DFT results

| Crystal | Symmetry | System | Theory | Remark | Surface energy [J/m²] |
|---|---|---|---|---|---|
| ordered Mg$_{0.5}$Zn$_{0.5}$La | Fm$\bar{3}$m, #225 | (110) slab, 10.7 Å film | PET-MAD-S 1.6 (machine-learned potential) | - | 0.77 |
| Zr6CO2 | P-31m | (10-10) surface, 4.9 Å film | r²SCAN+rVV10 | doubtful: it includes the strain energy of another functional's geometry | 1.87 |
| AuNb$_2$C | R3m, #160 | (11$\bar{2}$0) slab, 7.8 Å film | BLYP | doubtful: it includes the strain energy of another functional's geometry | 1.81 |
| Pd$_4$W | R$\bar{3}$m, #166 | (10$\bar{1}$1) slab, 7.1 Å film | r2SCAN meta-GGA | - | 2.01 |